| Compound | Symmetry | Case | Functional | Remark | Result |
|---|---|---|---|---|---|
| CaZn2Si2 | I4/mmm | r2SCAN structure | HSE06 + Boltzmann transport with a constant mean free path | the same calculation in r2SCAN missed its lab check | apparent carrier density from the size of the mean Hall coefficient at 295 K 3.95 ×10²² cm⁻³; Hall mobility at 295 K per nm of mean free path 0.588 cm²/(V s) |
| electron-induced dipolar dissociation (DD) of an isolated YCl molecule into Y⁺ and Cl⁻ | - | - | B2GP-PLYP-D3(BJ)//ωB97X-D3(BJ) | not checked against measurements; a ground state's spin is unsure | thermochemical threshold energy at 0 K 7.91 eV |
| gaseous CH3C(CH3)NH | - | 10 Pa in 100 Pa of N2 | unimolecular rate theory on ωB97M-V//PBE0-D3(BJ) | this method missed its lab check on main-group rates; faster routes may be missing | log10 of an upper bound on the total one-step unimolecular decomposition rate in s⁻¹ (100 °C) -33.3; log10 of an upper bound on the total one-step unimolecular decomposition rate in s⁻¹ (200 °C) -22.3; log10 of an upper bound on the total one-step unimolecular decomposition rate in s⁻¹ (300 °C) -15.1; log10 of an upper bound on the total one-step unimolecular decomposition rate in s⁻¹ (400 °C) -10.1; temperature at which an upper bound on the total one-step unimolecular decomposition rate reaches 0.01 s⁻¹ 670 °C |
| amorphous multicomponent oxide with In, Ga and Zn cations in a mole ratio of 3:1:1 | - | In atom (bonded to 6 O; to 4 O without the defect; 3.91 Å from the defect) at interstitial H (charge -1; as a hydroxyl; nearest metals In at 2.5 Å, In at 2.6 Å, In at 2.7 Å, Zn at 2.8 Å and In at 2.8 Å) | LAK on r²SCAN geometries | such values missed their lab check, which had only other elements; a learned potential made the glass; metals trap two of the electrons, and in HSE06 such forms are almost never as stable as charge +1; includes a lasting rearrangement of the glass; the sign means little, as η is near 1 | quadrupole coupling C_Q of ¹¹⁵In 129 MHz |
| gas-phase dissociation P(OMe)3 → P(OMe)2 + OCH3 | - | - | PBE0-D3(BJ)//ωB97X-D3(BJ) | not checked against measurements | bond dissociation energy at 0 K 3.71 eV |
| an isolated pair of neutral Zr and Lu atoms | - | lowest electronic state found, spin-unrestricted | scalar-relativistic LDA | unlike r2SCAN's | net number of unpaired spins (1.6 Å apart) 1; net number of unpaired spins (2.2 Å apart) 1; net number of unpaired spins (2.4 Å apart) 1 |
| P42/nmc-phase HfO$_2$ with 3.12% La and 3.12% Sc cation substitution, compensated by vacancies on 1.56% of the O sites | - | stress-free, one quasi-random Hf30LaScO63 cell | r²SCAN+rVV10 | this method missed its lab check; the tetragonal cell is distorted, and is tetragonal only on average | energy relative to the polar Pca21 phase 33.0 meV per formula unit |
| a-HfO$_2$ with a surface OH coverage of 6.7 per nm² | - | H2O adsorbed on a full inhibitor layer of aniline (bound by aniline + OH* → C6H6N* + H2O; 4.2 per nm²), 1.19 nm² cell | rev-vdW-DF2//r²SCAN+rVV10 | r2SCAN+rVV10 missed its lab check on layers' densities and losses; one patch of a glass that a learned potential made | molecular adsorption energy (negative if bound) -0.88 eV |
| NiAl (110) surface, no adsorbates | - | etch step HCl(g) → Cl (on 1 Al and 2 Ni) + H (on 1 Al and 1 Ni) (HCl breaking its H-Cl bond), 0.92 nm² cell | transition-state theory on r²SCAN+rVV10 | not checked against measurements | log10 of the rate of crossing the barrier in s⁻¹ (from the gas at 1 Torr, per free site, 600 °C) 4.5; log10 of the rate constant of crossing the barrier in s⁻¹ (from the adsorbed state, 25 °C) 11.1; log10 of the rate constant of crossing the barrier in s⁻¹ (from the adsorbed state, 250 °C) 11.5; log10 of the rate constant of crossing the barrier in s⁻¹ (from the adsorbed state, 600 °C) 11.7 |
| hydroxylated monoclinic ZrO$_2$(-111) facet bearing 4.5 bridging OH groups per square nanometer | - | reaction O-H* + MoOF4 → O-MoOF3* + HF, 1.33 nm² cell | r²SCAN+rVV10 | not checked against measurements; other bonds change too | reaction energy (from the separated reactants to the separated products) -2.24 eV; desorption energy of the gaseous product 0.93 eV |
| the second transition state in the aqueous cleavage of the Al-O bond of Al(OH)2(H2O)-OSi(OH)3 (a cluster model of a silicate of Al) by H2O2 (keeping its O-O bond) | - | 3 further explicit waters, etchant at 1 mol/L, a path on which the metal first binds the new group; at this point: H transfer | B3LYP-D4/C-PCM | - | Al-O distance (bond to the leaving group) 1.738 Å; magnitude of the imaginary frequency 88 cm-1 |
| (Ga, Cl) co-doped anatase TiO$_2$ (1 Ga_Ti + 1 Cl_O in 16 f.u.) | - | lowest arrangement found, stress-free, space group P1, the ideal anatase cell's axes a ≤ b | DFT-PBEsol | not checked against measurements; the cell is polar, so this may be a frozen ferroelectric's response; includes local shifts around the defects | ionic polarization from formal charges 4.1 μC/cm² |
| isolated Ne⁰–Zr⁰ atom pair | - | lowest electronic state found, relative to the separate atoms | scalar-relativistic MP2 | not checked against measurements | interaction energy (0.3 Å apart) 3127.9 eV; interaction energy (0.35 Å apart) 2130.2 eV; interaction energy (0.4 Å apart) 1509.9 eV; interaction energy (0.45 Å apart) 1107.2 eV; interaction energy (0.5 Å apart) 830.3 eV; interaction energy (0.6 Å apart) 472.1 eV |
| gallium antimonide GaSb | - | Ta at an interstitial site, with the pure elements as reservoirs | rev-vdW-DF2 with HSE06 band edges | an unsure finite-size correction; a lower state may be missing; not checked against measurements | formation energy with Fermi level in mid gap 3.67 eV; most stable charge with Fermi level in mid gap 1 e |
| Mo adatom on freestanding pristine 1H-MoS$_2$ monolayer, biaxially stretched by 2% | - | where it lands, in a periodic sheet of 81 atoms | HSE06+rVV10 on r²SCAN+rVV10 geometries | - | highest filled level relative to the vacuum (on the atom's side) -5.32 eV; lowest empty level relative to the vacuum (on the atom's side) -4.26 eV |
| bare (100) face of TiN | - | reaction AlHMe2 → C2H6Al* + H* (by C-H scission, on the surface's metal atoms; AlHMe2 = hydridodimethylaluminium), 1.16 nm² cell, gas at 10 Pa | transition-state theory on rev-vdW-DF2//r²SCAN+rVV10 | this method missed its lab check on sticking probabilities | Arrhenius activation energy of the reaction from the adsorbed state (250 °C) 1.70 eV; log10 of the rate constant of the reaction from the adsorbed state in s⁻¹ (250 °C) -3.9; log10 of the reverse rate constant in s⁻¹ (250 °C) 7.4; log10 of the reaction probability per collision (250 °C) -2.7 |
| amorphous In-Ga-Zn oxide (In:Ga:Zn = 2:1:1) | - | O atom (bonded to 2 In and 1 Ga; 3.19 Å from the defect) at an O vacancy (charge +2; the missing O was bonded to 2 In, 1 Ga and 1 Zn; nearest metals Zn at 2.2 Å, Ga at 2.4 Å, In at 2.4 Å, In at 2.6 Å and Zn at 3.5 Å) | HSE06 on r²SCAN geometries | such values missed their lab check; a learned potential made the glass | quadrupole coupling C_Q of ¹⁷O 5.45 MHz |
| single Ru adatom on the Mo(100) surface | - | - | transition-state theory on RPBE with PBEsol's prefactor | the same calculation in r2SCAN+rVV10 missed its lab check on barriers | rate per path of hopping in the second easiest direction (25 °C) 1.3e-06 s⁻¹; rate per path of hopping in the second easiest direction (100 °C) 0.0059 s⁻¹; rate per path of hopping in the second easiest direction (250 °C) 85 s⁻¹; rate per path of hopping in the second easiest direction (400 °C) 17000 s⁻¹ |
| Si | - | Y at an interstitial site, charge +2, spin 1/2, about C3v symmetry, nucleus: Si with 4 Si at 2.35 to 2.36 Å, 6.11 Å from the atom with the most spin, mean of 6 alike | PBEsol on HSE06 geometries | - | net spin on the atom (in its Voronoi cell) 0.007 electrons |
| bare (110) face of RuAl | - | surface Al atom (bonded to 6 Ru and 2 Al, and to W of the adsorbate; 0.3 Å below the adsorbate-free surface's top heavy atom) beside intact adsorbed WCl5, coverage 1.00 per nm² | r²SCAN ΔSCF on r²SCAN+rVV10 geometries | its lab check passed, but had no case like this; at best metastable, as a reacted form is lower | initial-state part of the Al 2p3/2 shift (relative to the substrate's own line) -0.12 eV |
| the gas-phase reaction CoCp(CO)2 → Co(CO)2 + Cp | - | - | a collision-limit estimate on r²SCAN-D4//PBE0-D3(BJ) with Lindemann falloff | not checked against measurements | log10 of an upper bound on the rate constant in s⁻¹ (300 °C, in 100 Pa of N2) -13.8 |
| self-trapped holes (a peroxide at charge +2) in amorphous In-Ga-Zn oxide (In:Ga:Zn = 2:1:2) | - | on atoms within a few Å of an O site at the top of the valence band, originally bonded to Zn at 1.91 Å, Zn at 1.95 Å, In at 2.04 Å, Zn at 2.22 Å | HSE06 (relaxed in HSE06) | a learned potential made the glass; not checked against measurements, and a related check on crystals missed; one site in one model | effective correlation energy U -0.18 eV |
| gaseous ScCl2Br | - | name: bromodichloroscandium | ωB97M-V without VV10//ωB97X-D3(BJ) | not checked against measurements | mean static electronic polarizability 12.4 Å³ |
| wurtzite GaN | P63mc | Sb on N's site, net spin 2 μB at charge +2 and 1 μB at charge +1 | r²SCAN + one-dimensional multiphonon theory with HSE06 coupling | the spin is unsure; such values missed their lab check badly, and real capture can be far faster | direct multiphonon capture cross-section at 300 K (hole capture at charge +1) 1.9e-17 cm² |
| gaseous GaH2I | - | name: dihydridoiodogallium | CCSD(T)//ωB97X-D3(BJ) | - | vertical ionization energy 9.60 eV |
| conversion of adsorbed Mo(NH)F to adsorbed Mo(HF)N on Mo/N-terminated β-Mo$_2$N(001) | - | - | RPBE//rev-vdW-DF2 | this method puts whole depositions too far uphill | reaction energy (each species adsorbed separately) 1.97 eV |
| Mg-doped polar orthorhombic Hf$_{0.5}$Zr$_{0.5}$O$_2$ (Pca2₁) with Mg on 3.12% of cation sites and charge-compensating vacancies on 1.56% of O sites | - | clamped to the polar phase's (111) plane at -2% biaxial strain, in its own lowest orientation, one quasi-random Zr16Hf15MgO63 cell | r²SCAN+rVV10 | - | volume per cation site 32.80 Å³; mean in-plane stress (positive if tensile) -7.8 GPa |
| Ru(0001) slab with an ordered (2×2) overlayer of O adatoms in threefold hcp positions (¼ monolayer) | - | surface Ru atom (bonded to O and 9 Ru, and to Cl of the adsorbate; 1.1 Å below the adsorbate-free surface's top heavy atom; one of 2 alike) beside intact adsorbed TaCl5, coverage 0.99 per nm² | r²SCAN+rVV10 | - | bond length Ru-O 2.02 Å; shortest bond length Ru-Ru 2.58 Å; longest bond length Ru-Ru 2.85 Å; bond length Ru-Cl (to the adsorbate) 2.49 Å |
| the gas-phase dissociation GeH3(NH2) → GeH2(NH2) + H | - | - | r²SCAN-D4//ωB97X-D3(BJ) | not checked against measurements | bond dissociation energy at 0 K 3.27 eV |
| InGaZnO$_4$ in the R3m structure with 25% Sr occupancy of the Zn positions (dopant density 3.1×10²¹ cm⁻³) | - | crystal with Ga and Zn in separate layers, periodic array of neutral dopants, at the undoped r2SCAN lattice, no spin-orbit coupling | TASK on r²SCAN geometries | the same calculation in HSE06 missed its lab check | computed change in the band gap on doping (between the host-like band edges) 0.469 eV |
| InGaZnO$_4$ (amorphous, low density, 4.75 g/cm³) | - | O atom (bonded to 2 Ga and 1 Zn; 2.58 Å from the defect) at an O vacancy (charge +2; the missing O was bonded to 2 In and 1 Ga; nearest metals In at 2.2 Å, Ga at 2.3 Å, Zn at 2.8 Å and In at 3.3 Å) | HSE06 on r²SCAN geometries | such values missed their lab check; a learned potential made the glass; includes a lasting rearrangement of the glass | quadrupole coupling C_Q of ¹⁷O 5.56 MHz |
| gaseous Ni(CO)(N2) | - | name: carbonyl(dinitrogen)nickel | ωB97X-D3(BJ) | - | zero-point energy 0.422 eV; lowest harmonic wavenumber 37 cm-1; highest harmonic wavenumber 2425 cm-1 |